Within r²SCAN, Pt on C's site in C (Fd-3m) (in its lowest form at each charge) is found to have a principal value of the isotropic elastic dipole tensor, P, for q = -1 and EF = E_VBM (positive = expansive) of 43.7 eV.
Be in an interstitial position in GaAs (gallium arsenide) (at the lowest point of the migration energy curve) was studied in HSE (remark: the same calculation in r2SCAN missed its lab check), where its principal value of the isotropic elastic dipole tensor, P, for q = +2 and EF = E_VBM (positive = expansive) equals 4.9 eV.
Within RPBE, Cd on Zr's site in rock-salt ZrN (Fm-3m) (remark: not checked against measurements) is found to have a diagonal component of the isotropic elastic dipole tensor, P11 = P22 = P33 (positive for lattice expansion) of 4.7 eV.
Within r²SCAN, Hf in an interstitial position in fluorite calcium fluoride (at the lowest point of the migration energy curve) (remark: a rival form or path lies close; the supercell may bias an open shell's anisotropy; not checked against measurements) is found to have a principal value of the isotropic elastic dipole tensor, P, for q = +2 and EF = E_VBM (positive = expansive) of 12.8 eV.
Interstitial Cr in zinc-blende GaP (F-43m) (in the lowest form on its migration path) was studied in HSE (remark: not checked against measurements), where its principal value of the isotropic elastic dipole tensor, P, for q = +1 and EF = E_VBM (positive = expansive) equals 7.0 eV.
A Co substitutional on In in InP (indium phosphide) (lowest-energy configuration for each charge state) was studied in DD-r²SCAN, where its principal value of the isotropic elastic dipole tensor, P, for q = -1 and EF = E_VBM (positive = expansive) equals -6.7 eV.